Computed values

1. Al7 In1 La7 O24 V1 [#1]: r2SCANh (remark: the magnetic order is undecided) largest atomic moment 1.56 μB, magnetisation 0.05 T, lead of parallel spins over the best other order 0.0 meV per magnetic atom
2. Al3 Fe8 [#166]: PBEsol largest atomic moment 2.33 μB, magnetisation 0.00 T, size of the spin polarisation at Fermi level 0.00 %, lead of parallel spins over the best other order -4 meV per magnetic atom
3. CaMnI4 [C2/m]: r2SCAN+rVV10 largest atomic moment 4.57 μB, magnetisation 0.00 T, lead of parallel spins over the best other order -2 meV per magnetic atom
4. Dy1 Fe1 Si1 [#129]: r2SCAN (remark: 4f moments left out) largest atomic moment 2.34 μB, magnetisation 0.00 T, size of the spin polarisation at Fermi level 0.00 %, lead of parallel spins over the best other order -11 meV per magnetic atom; vs observed: saturation moment per atom = 1.73 μB (PbFCl type)
5. MnBO3 [C2/c]: r2SCAN largest atomic moment 3.27 μB, magnetisation 0.00 T, lead of parallel spins over the best other order -2 meV per magnetic atom
6. As2 Mn1 Na2 [#72]: r2SCAN largest atomic moment 3.31 μB, magnetisation 0.29 T, size of the spin polarisation at Fermi level 100 %, lead of parallel spins over the best other order 27 meV per magnetic atom
7. Co3 Ru1 Sc4 [#123]: r2SCAN largest atomic moment 1.25 μB, magnetisation 0.00 T, size of the spin polarisation at Fermi level 0.00 %
8. Ni4 Pd1 Zr1 [#216]: r2SCAN largest atomic moment 0.38 μB, magnetisation 0.19 T, size of the spin polarisation at Fermi level 59 %, lead of parallel spins over the best other order 5 meV per magnetic atom
9. LiMnI3 [R-3]: r2SCAN+U+rVV10 largest atomic moment 4.62 μB, magnetisation 0.00 T, lead of parallel spins over the best other order -2 meV per magnetic atom
10. Ca2 Co1 O6 Ta1 [#11]: r2SCAN+U largest atomic moment 2.98 μB, magnetisation 0.00 T, lead of parallel spins over the best other order -143 meV per magnetic atom
11. nickel(II) selenite [#62]: r2SCAN+U largest atomic moment 1.71 μB, magnetisation 0.00 T, lead of parallel spins over the best other order -19 meV per magnetic atom; vs observed: ordered moment = 2.11 μB (perovskite, for Ni, 2.3 K, neutron powder diffraction)
12. Ag3 Ge1 O4 [#218]: r2SCAN largest atomic moment 0.16 μB, magnetisation 0.11 T, size of the spin polarisation at Fermi level 79 %, lead of parallel spins over the best other order 10 meV per magnetic atom